DFT results

crystal; symmetry; system; functional; result
AgCdPO4; Cmcm; biaxially strained by -1.5% in the (001) plane, cell otherwise fixed; DFT-PBE; calculated E_g 1.06 eV
hafnium platinum selenide (HfPtSe4); -; 2D sheet; DFT-PBE; ΔH_f -0.78 eV atom⁻¹